Computed values

Formula; Space group; System; Functional; Defect formation enthalpy ΔHf [eV]
Mg3Y3IrCuZn; P3; neutral iridium-on-magnesium antisite defect, 27-atom cell, chemical potentials of the pure elements; DFT (r2SCAN); -0.4